Simulation summary

a Si dangling bond (backed by two C and one N) with added S near the interface of nitrided SiO2 on 4H-SiC(11-20), 0.7 Å into the 4H-SiC from interface 2 by HISS (remark: one site in one model; a lower structure may be missing; the same calculation in HSE06 missed its lab check) => defect level (0/-1) above EV of 4H-SiC 1.82 eV